Computed values

Compound & Space group & Theory & Electronic permittivity by r2SCAN \\
\hline
BiIO$_7$S & P2$_1$/c, #14 & r²SCAN & 4.40 \\
Cu2AuTaTe4 & P-42m & r²SCAN & 9.22 \\